Simulation summary

gas-phase dissociative ionization e⁻ + Ta(SiMe3)Cl4 → TaCl4 + SiMe3⁺ + 2 e⁻ by ωB97M-V//ωB97X-D3(BJ) (remark: not checked against measurements) -> thermochemical reaction threshold ΔE(0 K) 8.14 eV
the gas-phase dissociative electron attachment e⁻ + SiS2 → SiS⁻ + S by ωB97M-V//ωB97X-D3(BJ) (remark: not checked against measurements) -> thermochemical reaction threshold ΔE(0 K) 2.98 eV